Computed values

We ran r2SCAN-L on triclinic As₂Cd₂Ge₂P₂PbSn (P1) (+0.8% isotropic strain within the (100) plane) and found that its calculated band gap is 0.00 eV.
When RbO2Cl (Cmcm) (+3.6% shear strain between [001] and [100]) is calculated with DFT-r2SCAN, the lowest optical-branch frequency at the BZ center (negative for an imaginary mode) is 23.94 cm-1, the mean clamped-ion dielectric constant is 2.455 and the isotropically averaged refractive index n(λ → ∞) is 1.567.